Calculated properties

At the DFT (PBE) level, GeSiN2O (Cm) shows an E$_{form}$ of -1.1 eV per atom.
At the r2SCAN meta-GGA level, AlAs$_5$Ga$_7$P$_3$ (Cm) shows a calculated smallest direct gap of 1.257 eV.